1. corundum-type Ga2O3, S substitutional on O (S_O), charge state q = 0: GGA-PBEsol on-site force constant of S (softest direction) 10.2 eV/Å², on-site force constant of S (intermediate direction) 20.8 eV/Å², on-site force constant of S (stiffest direction) 27.7 eV/Å²